When an In dopant on a Pd site in Pd2Pt9Ti (No. 123) (substitution level 1/4) is calculated with DFT-HSE06, the substitution energy is -1.69 eV.
We ran DFT-HSE06 on Ti substituting for Gd in M-type GdTaO4 (C2/c) (1 in 4) (remark: doubtful) and found that its calculated widest gap near the Fermi level is 2.732 eV.
When BaSrW2O8 (I-4) is calculated with PET-OMat-S (machine-learned potential), the volume is 16.5 Å³/atom.
When the (100) surface of IrCo7Ni2 (C2/m) (12.5 Å film) is calculated with DFT-r2SCAN, the density of states within about 0.2 eV of the Fermi level is 1.008 states/eV per atom, the spin polarisation near the Fermi level is -63.75 % and the largest spin moment on one atom is 2.027 μB.
We ran DFT-r2SCAN on the (100) surface of Ag2CuSbTe4 (I-42m) (12.4 Å film) and found that its mean distance to the nearest neighbour is 2.658 Å, its distance between the film's outermost nuclei is 12.44 Å and its shortest distance between two atoms is 2.562 Å.
When CaPdNi3B (P6/mmm) is calculated with DFT-PBEsol, the density of states within about 0.4 eV of the Fermi level is 0.574 states/eV per atom.
We ran DFT (LDA) on the (100) surface of Zr2TiGeO8 (Cmmm) (9.9 Å film) (remark: doubtful: it includes the strain energy of another functional's geometry) and found that its surface energy is 1.21 J/m2.
We ran DFT-PBEsol on the (11-20) surface of Bi2SY3 (No. 164) (film thickness 8.4 Å) (remark: doubtful) and found that its work function is 3.71 eV.